First-principles data

crystal, space group, system, functional, remark, photon energy at which the absorption coefficient reaches 1 μm⁻¹ [eV]
ScVO3, #73, "gap: HSE06, wavelength: 589, thickness: 500", "r2SCAN+U with independent particles and HSE06's gap, where absorption reaches 1 per μm", "by direct transitions alone, 0.23 eV above the indirect gap", 2.77